DFT results

compound  space group  functional  lowest ω_opt(Γ) (< 0 if imaginary) [cm^-1]
NaSc2CuO4  C2/m  SevenNet-0 (machine-learned potential)  -79.45